First-principles data

Crystal & System & Functional & Remark & Result \\
\hline
rupture of the Si–O bond of Si(NHSiH3)(OSiH3)(OH)-OSiH3 (a model cluster for silicon oxynitride) by a water molecule with the aid of H3PO4 in aqueous solution & 3 added explicit waters, c(etchant) = 1 mol/L, along the associative path & r²SCAN-D4/SMD//B3LYP-D4 & this method missed its lab check & G(INT3, adduct) − G(separated reactants) at 25 °C 75.6 kJ mol⁻¹; fourth transition-state free energy with respect to infinitely separated reactants (silicon–oxygen bond cleavage, 25 °C) 77.1 kJ mol⁻¹; ΔG of the product complex vs. separated reactants (25 °C) 29.3 kJ mol⁻¹ \\
HF2⁻-induced In–O cleavage of the anionic indium silicate cluster model [In(OH)3-OSi(OH)3]⁻ in water & explicit solvation by 3 further H2O, 1 mol dm⁻³ etchant, mechanism in which the metal first coordinates the new ligand & r²SCAN-D4/SMD//B3LYP-D4 & this method missed its lab check; continuum solvation is poor at so high a charge; includes the metal's uptake of water; the metal may hold too few waters; forms with a further bridge, which can be much lower, were left out & ΔG of INT3 vs. separated reactants (bond intact, new ligand other than H2O on the metal, 25 °C) -27.6 kJ mol⁻¹; fourth transition-state free energy with respect to infinitely separated reactants (indium–oxygen bond cleavage, 25 °C) -18.2 kJ mol⁻¹; ΔG of the product complex vs. separated reactants (25 °C) -34.9 kJ mol⁻¹ \\
Si–O bond-breaking reaction of the SiO2 model cluster SiF3-OSi(OH)3 with HF and AcOH in water & 3 additional explicit water molecules, 1 M preassociated etchant, associative pathway & LC-ωPBE-D3(BJ)/SMD//B3LYP-D4 & this method missed its lab check & G(INT3, adduct) − G(separated reactants) at 25 °C 3.2 kJ mol⁻¹; fourth transition-state free energy with respect to infinitely separated reactants (silicon–oxygen bond cleavage, 25 °C) 17.1 kJ mol⁻¹; ΔG of the product complex vs. separated reactants (25 °C) 10.3 kJ mol⁻¹ \\
breaking of the Si–N bond of Si(NH2)2-NH by a water molecule with the aid of H3PO4 in aqueous medium (silicon nitride modeled as the ring cluster Si(NH2)2NH(SiH2NH)) & 3 added explicit waters, c(etchant) = 1 mol/L, along the associative path & r²SCAN-D4/SMD//B3LYP-D4 & this method missed its lab check & G(INT3, adduct) − G(separated reactants) at 25 °C -75.7 kJ mol⁻¹; Gibbs energy of the fourth transition state relative to the separated reactants (Si-O forms and H transfer, 25 °C) -38.2 kJ/mol; ΔG(separated reactants → adduct Int4) at 25 °C -113.4 kJ mol⁻¹; Gibbs energy at 25 °C of the fifth transition state, in which the silicon–oxygen bond breaks, measured from the separate reactants -29.5 kJ mol⁻¹; relative Gibbs energy of intermediate 5 (adduct, 25 °C, separated reactants = 0) -89.1 kJ mol⁻¹; ΔG(isolated reactants → TS6) at 25 °C with the Si-N bond breaking in TS6 -80.7 kJ mol⁻¹ \\
Ti–N bond-breaking step in wet etching of surface-oxidized titanium nitride by aqueous H2O2 (Ti(OH)3-NH2 cluster, no O–O scission) & explicit solvation by 3 further H2O, 1 mol dm⁻³ etchant, mechanism in which the metal first coordinates the new ligand & LC-ωPBE-D3(BJ)/SMD//B3LYP-D4 & this method missed its lab check; includes the metal's uptake of water; the metal may hold too few waters & ΔG of INT3 vs. separated reactants (bond intact, new ligand other than H2O on the metal, 25 °C) -48.3 kJ mol⁻¹; fourth transition-state free energy with respect to infinitely separated reactants (titanium–nitrogen bond cleavage, 25 °C) 4.9 kJ mol⁻¹; ΔG of the product complex vs. separated reactants (25 °C) -39.4 kJ mol⁻¹ \\
the aqueous cleavage of the Si-N bond of Si(NH2)3-N(SiH3)2 (a cluster model of silicon nitride) by NH2OH (by its O) & 3 further explicit waters, etchant at 1 mol/L, associative path & ωB97M-V/SMD//B3LYP-D4 & this method missed its lab check & G(INT3, adduct) − G(separated reactants) at 25 °C -2.5 kJ mol⁻¹; fourth transition-state free energy with respect to infinitely separated reactants (silicon–nitrogen bond cleavage, 25 °C) 63.6 kJ mol⁻¹; ΔG of the product complex vs. separated reactants (25 °C) -25.1 kJ mol⁻¹ \\
the aqueous cleavage of the Si-N bond of Si(SiH3)(NH2)2-NHSiH3 (a cluster model of silicon-rich nitride) by HF2⁻ & 3 further explicit waters, etchant at 1 mol/L, associative path & ωB97M-V/C-PCM//B3LYP-D4 & this method missed its lab check & G(INT3, adduct) − G(separated reactants) at 25 °C 34.0 kJ mol⁻¹; free energy of the H-transfer transition state TS4 relative to the isolated reactants at 25 °C 39.5 kJ mol⁻¹; ΔG(separated reactants → adduct Int4) at 25 °C 39.0 kJ mol⁻¹; Gibbs energy at 25 °C of the fifth transition state, in which the silicon–nitrogen bond breaks, measured from the separate reactants 41.2 kJ mol⁻¹; ΔG of the product complex vs. separated reactants (25 °C) -33.2 kJ mol⁻¹ \\
cleavage of the Si–N bond in the silicon nitride model cluster Si(NH2)2F-NHSiH3 by aqueous HF2⁻ in the presence of NH4⁺ & 3 additional explicit water molecules, 1 M preassociated etchant, associative pathway & r²SCAN-D4/SMD//B3LYP-D4 & this method missed its lab check & G(INT3, adduct) − G(separated reactants) at 25 °C -76.6 kJ mol⁻¹; free energy of the H-transfer transition state TS4 relative to the isolated reactants at 25 °C -31.5 kJ mol⁻¹; ΔG(separated reactants → adduct Int4) at 25 °C -35.5 kJ mol⁻¹; free energy of the fifth transition state (hydrogen transfer) with respect to the isolated reactants at 25 °C -32.4 kJ mol⁻¹; relative Gibbs energy of intermediate 5 (adduct, 25 °C, separated reactants = 0) -43.2 kJ mol⁻¹; ΔG(isolated reactants → TS6) at 25 °C with the Si-N bond breaking in TS6 -18.7 kJ mol⁻¹ \\
aqueous-phase silicon–nitrogen bond scission by two HF in silicon nitride modeled as the Si(NH2)3-N(SiH3)2 cluster & 3 additional explicit water molecules, 1 M preassociated etchant, associative pathway & r²SCAN-D4/SMD//B3LYP-D4 & this method missed its lab check & G(INT3, adduct) − G(separated reactants) at 25 °C -106.1 kJ mol⁻¹; G_rel of the 4th TS (2 hydrogen transfers, 25 °C, zero at separated reactants) -35.4 kJ mol⁻¹; ΔG(separated reactants → adduct Int4) at 25 °C -40.6 kJ mol⁻¹; Gibbs energy at 25 °C of the fifth transition state, in which the silicon–nitrogen bond breaks, measured from the separate reactants -35.0 kJ mol⁻¹; ΔG of the product complex vs. separated reactants (25 °C) -118.2 kJ mol⁻¹ \\
aqueous reaction of water with the SiCN model cluster Si(NH2)3-N(CH3)SiH3 that breaks the Si–N bond & 3 additional explicit water molecules, pure water, associative mechanism & ωB97M-V/SMD//B3LYP-D4 & this method missed its lab check & G(INT3, adduct) − G(separated reactants) at 25 °C 56.9 kJ mol⁻¹; fourth transition-state free energy with respect to infinitely separated reactants (silicon–nitrogen bond cleavage, 25 °C) 67.8 kJ mol⁻¹; ΔG of the product complex vs. separated reactants (25 °C) -47.7 kJ mol⁻¹ \\
Hf–N bond-breaking step in wet etching of surface-oxidized hafnium nitride by aqueous H2O2 (Hf(OH)3-NH2 cluster, no O–O scission) & explicit solvation by 3 further H2O, 1 mol dm⁻³ etchant, mechanism in which the metal first coordinates the new ligand & PBE0-D3(BJ)/SMD//B3LYP-D4 & this method missed its lab check; includes the metal's uptake of water; the metal may hold too few waters & ΔG of INT3 vs. separated reactants (bond intact, new ligand other than H2O on the metal, 25 °C) -124.6 kJ mol⁻¹; fourth transition-state free energy with respect to infinitely separated reactants (hafnium–nitrogen bond cleavage, 25 °C) -77.1 kJ mol⁻¹; ΔG of the product complex vs. separated reactants (25 °C) -105.8 kJ mol⁻¹ \\
breaking of the Si-N bond in a cluster model of SiCN, Si(NH2)3-NHSi(CH3)3, by HF with H3O⁺ participation in the aqueous phase & 3 additional explicit water molecules, 1 M preassociated etchant, associative pathway & r²SCAN-D4/SMD//B3LYP-D4 & this method missed its lab check & G(INT3, adduct) − G(separated reactants) at 25 °C -159.4 kJ mol⁻¹; free energy of the H-transfer transition state TS4 relative to the isolated reactants at 25 °C -142.3 kJ mol⁻¹; ΔG(separated reactants → adduct Int4) at 25 °C -139.1 kJ mol⁻¹; free energy of the fifth transition state (hydrogen transfer) with respect to the isolated reactants at 25 °C -127.7 kJ mol⁻¹; relative Gibbs energy of intermediate 5 (adduct, 25 °C, separated reactants = 0) -144.4 kJ mol⁻¹; ΔG(isolated reactants → TS6) at 25 °C with the Si-N bond breaking in TS6 -112.6 kJ mol⁻¹ \\
hydrolytic cleavage of the silicon–oxygen bond of the SiO2 model compound SiF3-OSi(OH)3 by H3O⁺ in aqueous acid & 3 added explicit waters, c(etchant) = 1 mol/L, along the associative path & DLPNO-CCSD(T)/CBS//B3LYP-D4 plus ωB97M-V/SMD solvation & this method missed its lab check; probably too high, as the hydronium must stay beside the bond & G(INT3, adduct) − G(separated reactants) at 25 °C 71.9 kJ mol⁻¹; fourth transition-state free energy with respect to infinitely separated reactants (silicon–oxygen bond cleavage, 25 °C) 75.6 kJ mol⁻¹; ΔG of the product complex vs. separated reactants (25 °C) 55.9 kJ mol⁻¹ \\
Ge-O bond breaking by OH⁻(aq) in GeO2 modeled as a GeCl3-OGeH3 cluster & 3 added explicit waters, c(etchant) = 1 mol/L, along the associative path & ωB97M-V/C-PCM//B3LYP-D4 & this method missed its lab check & G(INT3, adduct) − G(separated reactants) at 25 °C -78.5 kJ mol⁻¹; fourth transition-state free energy with respect to infinitely separated reactants (germanium–oxygen bond cleavage, 25 °C) -59.4 kJ mol⁻¹; ΔG of the product complex vs. separated reactants (25 °C) -76.4 kJ mol⁻¹ \\
Si–Si bond rupture in aqueous medium with HF2⁻ as the etching species (silicon represented by the cluster SiH2(OH)–SiF3) & 3 added explicit waters, c(etchant) = 1 mol/L, along the associative path & ωB97M-V/C-PCM//B3LYP-D4 & this method missed its lab check & free-energy change for forming the third intermediate (cleaved bond, new group at the reaction centre) from the separated reactants at 25 °C 1.4 kJ mol⁻¹; ΔG of the product complex vs. separated reactants (25 °C) -121.4 kJ mol⁻¹ \\
H3PO4-promoted Si–N hydrolysis of SiH2(NH2)-NHSiH3 (H-rich nitride/polysilazane cluster model) in water & 3 added explicit waters, c(etchant) = 1 mol/L, along the associative path & ωB97M-V/SMD//B3LYP-D4 & this method missed its lab check & G(INT3, adduct) − G(separated reactants) at 25 °C -22.1 kJ mol⁻¹; ΔG(separated reactants → adduct Int4) at 25 °C -27.0 kJ mol⁻¹; Gibbs energy at 25 °C of the fifth transition state, in which the silicon–oxygen bond breaks, measured from the separate reactants -9.6 kJ mol⁻¹; relative Gibbs energy of intermediate 5 (adduct, 25 °C, separated reactants = 0) -36.2 kJ mol⁻¹; ΔG of the product complex vs. separated reactants (25 °C) -42.9 kJ mol⁻¹ \\
aqueous reaction SiF2NH(SiH2NH)2 (ring cluster model of silicon nitride) + HF with Si–N cleavage at SiF2-NH & 3 added explicit waters, c(etchant) = 1 mol/L, along the associative path & LC-ωPBE-D3(BJ)/SMD//B3LYP-D4 & this method missed its lab check & G(INT3, adduct) − G(separated reactants) at 25 °C -6.1 kJ mol⁻¹; fourth transition-state free energy with respect to infinitely separated reactants (silicon–nitrogen bond cleavage, 25 °C) 8.0 kJ mol⁻¹; ΔG of the product complex vs. separated reactants (25 °C) -59.7 kJ mol⁻¹ \\
aqueous cleavage of the In-O bond of In(OH)2(H2O)-OZn(OH)(H2O)2 (a cluster model of an oxide of In, Ga, Zn or Sn, such as IGZO or ITO) by HF2⁻ & explicit solvation by 3 further H2O, 1 mol dm⁻³ etchant, mechanism in which the metal first coordinates the new ligand & ωB97M-V/SMD//B3LYP-D4 & this method missed its lab check; includes the metal's uptake of water; the metal may hold too few waters; forms with a further bridge, which can be much lower, were left out & ΔG of INT3 vs. separated reactants (bond intact, new ligand other than H2O on the metal, 25 °C) -21.4 kJ mol⁻¹; fourth transition-state free energy with respect to infinitely separated reactants (indium–oxygen bond cleavage, 25 °C) -14.4 kJ mol⁻¹; ΔG of the product complex vs. separated reactants (25 °C) -21.0 kJ mol⁻¹ \\
rupture of the Si–N linkage upon OH⁻ attack on Si(NH2)F2–N(SiH3)2 (a molecular model of silicon nitride) in aqueous media & 3 added explicit waters, c(etchant) = 1 mol/L, along the associative path & r²SCAN-D4/SMD//B3LYP-D4 & this method missed its lab check & G(INT3, adduct) − G(separated reactants) at 25 °C -59.0 kJ mol⁻¹; ΔG(separated reactants → adduct Int4) at 25 °C -4.0 kJ mol⁻¹; Gibbs energy at 25 °C of the fifth transition state, in which the silicon–nitrogen bond breaks, measured from the separate reactants -2.1 kJ mol⁻¹; ΔG of the product complex vs. separated reactants (25 °C) -74.6 kJ mol⁻¹ \\
reaction of HF with Si(CH3)(NH2)2–NHSiH3 (model compound for SiCN) that cleaves the Si–N linkage in aqueous solution & 3 added explicit waters, c(etchant) = 1 mol/L, along the associative path & ωB97M-V/SMD//B3LYP-D4 & this method missed its lab check & G(INT3, adduct) − G(separated reactants) at 25 °C -47.4 kJ mol⁻¹; ΔG(TS4) vs. separated reactants (Si-F formation, 25 °C) -10.9 kJ mol⁻¹; ΔG(separated reactants → adduct Int4) at 25 °C -42.8 kJ mol⁻¹; relative Gibbs energy of intermediate 5 (adduct, 25 °C, separated reactants = 0) 0.2 kJ mol⁻¹; Gibbs energy of the sixth transition state relative to the separated reactants (H transfer, 25 °C) 1.9 kJ/mol; free energy of the sixth intermediate, an adduct, with respect to the isolated reactants at 25 °C -10.9 kJ mol⁻¹ \\
rupture of the Si–N linkage upon OH⁻ attack on Si(NH2)(OH)2–NHSiH3 (a molecular model of silicon nitride) in aqueous media & 3 added explicit waters, c(etchant) = 1 mol/L, along the associative path & r²SCAN-D4/SMD//B3LYP-D4 & this method missed its lab check & G(INT3, adduct) − G(separated reactants) at 25 °C -10.8 kJ mol⁻¹; ΔG(separated reactants → adduct Int4) at 25 °C 30.1 kJ mol⁻¹; ΔG of the product complex vs. separated reactants (25 °C) -37.9 kJ mol⁻¹ \\
aqueous cleavage of the Si-O bond of SiF3-OH by OH⁻ & 3 added explicit waters, c(etchant) = 1 mol/L, along the associative path & DLPNO-CCSD(T)/CBS//B3LYP-D4 plus ωB97M-V/SMD solvation & this method missed its lab check & G(INT3, adduct) − G(separated reactants) at 25 °C -31.4 kJ mol⁻¹; fourth transition-state free energy with respect to infinitely separated reactants (silicon–oxygen bond cleavage, 25 °C) -32.7 kJ mol⁻¹; ΔG of the product complex vs. separated reactants (25 °C) -72.4 kJ mol⁻¹ \\
Si-N cleavage reaction in the SiN_x wet etch by aqueous HF (model cluster Si(NH2)2(OH)-N(SiH3)2) & 3 added explicit waters, c(etchant) = 1 mol/L, along the associative path & LC-ωPBE-D3(BJ)/SMD//B3LYP-D4 & this method missed its lab check & G(INT3, adduct) − G(separated reactants) at 25 °C -65.7 kJ mol⁻¹; ΔG(separated reactants → adduct Int4) at 25 °C 1.4 kJ mol⁻¹; free energy of the fifth transition state (hydrogen transfer) with respect to the isolated reactants at 25 °C 5.2 kJ mol⁻¹; relative Gibbs energy of intermediate 5 (adduct, 25 °C, separated reactants = 0) -1.8 kJ mol⁻¹; ΔG(isolated reactants → TS6) at 25 °C with the Si-N bond breaking in TS6 5.9 kJ mol⁻¹; ΔG of the product complex vs. separated reactants (25 °C) -64.3 kJ mol⁻¹ \\
rupture of the Si–N linkage upon HF2⁻ attack on Si(NH2)2F–NHSiH3 (a molecular model of silicon nitride) in aqueous media & 2 added explicit waters, c(etchant) = 1 mol/L, along the associative path & PBE0-D3(BJ)/SMD//B3LYP-D4 & this method missed its lab check & G(INT3, adduct) − G(separated reactants) at 25 °C -9.4 kJ mol⁻¹; ΔG(separated reactants → adduct Int4) at 25 °C 16.4 kJ mol⁻¹; free energy of the fifth transition state (hydrogen transfer) with respect to the isolated reactants at 25 °C 23.4 kJ mol⁻¹; relative Gibbs energy of intermediate 5 (adduct, 25 °C, separated reactants = 0) 24.7 kJ mol⁻¹; ΔG(isolated reactants → TS6) at 25 °C with the Si-N bond breaking in TS6 26.8 kJ mol⁻¹; ΔG of the product complex vs. separated reactants (25 °C) -43.3 kJ mol⁻¹ \\
rupture of the Si–N linkage upon OH⁻ attack on Si(OH)3–NH2 (a molecular model of silicon nitride) in aqueous media & 3 added explicit waters, c(etchant) = 1 mol/L, along the associative path & ωB97M-V/SMD//B3LYP-D4 & this method missed its lab check & G(INT3, adduct) − G(separated reactants) at 25 °C -9.1 kJ mol⁻¹; fourth transition-state free energy with respect to infinitely separated reactants (silicon–nitrogen bond cleavage, 25 °C) -8.0 kJ mol⁻¹; ΔG of the product complex vs. separated reactants (25 °C) -50.1 kJ mol⁻¹ \\
rupture of the Si–N linkage upon HF2⁻ attack on Si(NH2)3–NHSi(OH)3 (a molecular model of silicon nitride) in aqueous media & 3 added explicit waters, c(etchant) = 1 mol/L, along the associative path & PBE0-D3(BJ)/SMD//B3LYP-D4 & this method missed its lab check & G(INT3, adduct) − G(separated reactants) at 25 °C -4.1 kJ mol⁻¹; fourth transition-state free energy with respect to infinitely separated reactants (silicon–nitrogen bond cleavage, 25 °C) 2.1 kJ mol⁻¹; ΔG of the product complex vs. separated reactants (25 °C) -50.0 kJ mol⁻¹ \\
scission by HF(aq) with HCl(aq) of the Si–N bond in the Si(NHSiH3)2F-NHSiH3 cluster model of SiN_x & 3 additional explicit water molecules, 1 M preassociated etchant, associative pathway & ωB97M-V/C-PCM//B3LYP-D4 & this method missed its lab check & G(INT3, adduct) − G(separated reactants) at 25 °C -54.7 kJ mol⁻¹; ΔG(separated reactants → adduct Int4) at 25 °C -32.8 kJ mol⁻¹; free energy of TS5 (2 H transfers) relative to isolated reactants at 25 °C -16.7 kJ mol⁻¹; relative Gibbs energy of intermediate 5 (adduct, 25 °C, separated reactants = 0) -83.9 kJ mol⁻¹; ΔG(isolated reactants → TS6) at 25 °C with the Si-N bond breaking in TS6 -41.2 kJ mol⁻¹; ΔG of the product complex vs. separated reactants (25 °C) -82.3 kJ mol⁻¹ \\
hydrolytic cleavage of the silicon–oxygen bond of the SiO2 model compound SiF3-OSiH3 by H3O⁺ in aqueous acid & 3 added explicit waters, c(etchant) = 1 mol/L, along the associative path & ωB97M-V/SMD//B3LYP-D4 & this method missed its lab check; probably too high, as the hydronium must stay beside the bond & G(INT3, adduct) − G(separated reactants) at 25 °C 58.0 kJ mol⁻¹; fourth transition-state free energy with respect to infinitely separated reactants (silicon–oxygen bond cleavage, 25 °C) 64.8 kJ mol⁻¹; ΔG of the product complex vs. separated reactants (25 °C) 55.3 kJ mol⁻¹ \\
the aqueous cleavage of the Si-N bond of Si(NHSiH3)3-NH2 (a cluster model of silicon nitride) by NH2O⁻ & 3 further explicit waters, etchant at 1 mol/L, associative path & r²SCAN-D4/SMD//B3LYP-D4 & this method missed its lab check & G(INT3, adduct) − G(separated reactants) at 25 °C 37.5 kJ mol⁻¹; fourth transition-state free energy with respect to infinitely separated reactants (silicon–nitrogen bond cleavage, 25 °C) 39.7 kJ mol⁻¹; ΔG of the product complex vs. separated reactants (25 °C) -33.0 kJ mol⁻¹ \\
aqueous cleavage of the Ge-O bond of Ge(OH)3-OSiH3 (a cluster model of SiGe's oxide) by two HF & 3 additional explicit water molecules, 1 M preassociated etchant, associative pathway & r²SCAN-D4/SMD//B3LYP-D4 & this method missed its lab check & G(INT3, adduct) − G(separated reactants) at 25 °C 3.8 kJ mol⁻¹; free energy of the H-transfer transition state TS4 relative to the isolated reactants at 25 °C 14.3 kJ mol⁻¹; ΔG(separated reactants → adduct Int4) at 25 °C 12.2 kJ mol⁻¹; Gibbs energy at 25 °C of the fifth transition state, in which the germanium–oxygen bond breaks, measured from the separate reactants 21.9 kJ mol⁻¹; ΔG of the product complex vs. separated reactants (25 °C) -5.1 kJ mol⁻¹ \\
the aqueous cleavage of the Si-O bond of Si(OSiH3)(OH)2-OSiH3 (a cluster model of SiO2) by HF with H3O⁺ & 3 further explicit waters, etchant at 1 mol/L, its parts already together, associative path & r²SCAN-D4/SMD//B3LYP-D4 & this method missed its lab check & G(INT3, adduct) − G(separated reactants) at 25 °C 41.0 kJ mol⁻¹; fourth transition-state free energy with respect to infinitely separated reactants (silicon–oxygen bond cleavage, 25 °C) 44.2 kJ mol⁻¹; ΔG of the product complex vs. separated reactants (25 °C) 18.6 kJ mol⁻¹ \\
Ge-Si bond breaking by HF2⁻(aq) in SiGe modeled as a Ge(SiH3)F2-SiH3 cluster & 3 added explicit waters, c(etchant) = 1 mol/L, along the associative path & ωB97M-V/SMD//B3LYP-D4 & this method missed its lab check & G(INT3, adduct) − G(separated reactants) at 25 °C 68.5 kJ mol⁻¹; fourth transition-state free energy with respect to infinitely separated reactants (germanium–silicon bond cleavage, 25 °C) 141.3 kJ mol⁻¹; Gibbs energy of the fourth intermediate relative to the separated reactants (with the bond broken and a new group on the center, 25 °C) 129.7 kJ/mol; ΔG of the product complex vs. separated reactants (25 °C) -35.8 kJ mol⁻¹ \\